Computed values

compound, symmetry, theory, 11 component of the elastic stiffness tensor in Voigt notation [GPa], 12 component of the elastic stiffness tensor in Voigt notation [GPa], 13 component of the elastic stiffness tensor in Voigt notation [GPa], 33 component of the elastic stiffness tensor in Voigt notation [GPa], 44 component of the elastic stiffness tensor in Voigt notation [GPa], 66 component of the elastic stiffness tensor in Voigt notation [GPa]
CrRuZn, "I4mm, tetragonal", r2SCAN meta-GGA, 236, 157, 137, 210, 137, 150